First-principles data

Calculations on single Ga atom on freestanding 1T-HfS₂ monolayer with two S vacancies at nearest sites on opposite faces with RPBE on r2SCAN+rVV10 geometries (remark: the same calculation in r2SCAN+rVV10 missed its lab check) yield an energy relative to an adatom on the pristine sheet (at its deepest site) of -0.02 eV.